Simulation summary

| formula | space group | case | method | result |
|---|---|---|---|---|
| orthorhombic Fe-Ni compound Fe4Ni | Fmmm | +2% biaxial strain in the (001) plane | EAM (force field) | E_strained − E_unstrained 10.47 meV/atom; average in-plane stress (σ_xx + σ_yy)/2 (tensile > 0) 7.199 GPa |
| Mo2SSe3 | P-3m1 | +0.8% biaxial strain in the (0001) plane | PET-OMat-S+D3(BJ) (machine-learned potential) | E_strained − E_unstrained 1.706 meV/atom; average in-plane stress (σ_xx + σ_yy)/2 (tensile > 0) 1.756 GPa |
| trigonal magnesium zinc oxide MgZn3O4 | P3m1 | +4.5% uniaxial strain along [0001] | rigid-ion Morse (force field) | E_strained − E_unstrained 7.645 meV/atom; tension-positive uniaxial stress 5.182 GPa |
| Ba2LaTaO6 | C2/m | +2% biaxial strain in the (001) plane, other dimensions held | DFT (PBEsol) | E_strained − E_unstrained 10.38 meV/atom; average in-plane stress (σ_xx + σ_yy)/2 (tensile > 0) 5.183 GPa |
| monoclinic hafnium tantalum niobium nitride HfTaNb2N4 | C2/m | -1% uniaxial strain along [100] | PET-OMat-S (machine-learned potential) | E_strained − E_unstrained 0.778 meV/atom; tension-positive uniaxial stress -2.224 GPa |
| monoclinic GeSi5N8 | Pm | -1.2% uniaxial strain along [001] | MACE-MPA-0 (machine-learned potential) | E_strained − E_unstrained 1.545 meV/atom; tension-positive uniaxial stress -3.734 GPa |
| orthorhombic Si2GeO6 | C222 | +0.8% uniaxial strain along [100] | DFT (PBE) | E_strained − E_unstrained 0.308 meV/atom; tension-positive uniaxial stress 0.962 GPa |
| orthorhombic silver aluminium oxide | - | -2.4% biaxial strain in the (010) plane | WC | E_strained − E_unstrained 5.631 meV/atom; average in-plane stress (σ_xx + σ_yy)/2 (tensile > 0) -2.878 GPa |
| C | - | sheet, -0.5% biaxial strain in its plane | CHGNet 0.3.0 (machine-learned potential) | E_strained − E_unstrained 1.561 meV/atom; average in-plane stress (tensile positive) -1.997 N/m |
| MgZnSi2O6 | C2/c | +1.5% shear strain between [100] and [010] | MACE-MPA-0+D3(BJ) (machine-learned potential) | E_strained − E_unstrained 0.484 meV/atom; τ_shear 0.932 GPa |
| rhombohedral InPO3 | R3m | -1.5% uniaxial strain along [11-20] | rev-vdW-DF2 | E_strained − E_unstrained 1.139 meV/atom; tension-positive uniaxial stress -1.796 GPa |
| Co2GeSi | P21 | +1.5% uniaxial strain along [100] | MACE-MPA-0+D3(BJ) (machine-learned potential) | E_strained − E_unstrained 2.231 meV/atom; tension-positive uniaxial stress 4.151 GPa |
| orthorhombic perovskite strontium zirconium oxide | Pnma | -1% uniaxial strain along [010] | PET-OMat-S+D3(BJ) (machine-learned potential) | E_strained − E_unstrained 0.987 meV/atom; tension-positive uniaxial stress -2.290 GPa |
| tetragonal barium calcium titanium oxide BaCaTi2O6 | P4/mmm | +1.8% shear strain between [110] and [001] | r²SCAN+D3(BJ)-ATM | E_strained − E_unstrained 1.156 meV/atom; τ_shear 1.768 GPa |
| monoclinic gallium aluminum nitride Ga3AlN4 | Pm | +1.5% shear strain between [010] and [001] | MACE-MPA-0 (machine-learned potential) | E_strained − E_unstrained 0.825 meV/atom; τ_shear 1.545 GPa |
| LaAgOS | P3m1 | +2.4% uniaxial strain along [1-100] | DFT (PBEsol) | E_strained − E_unstrained 1.440 meV/atom; tension-positive uniaxial stress 1.010 GPa |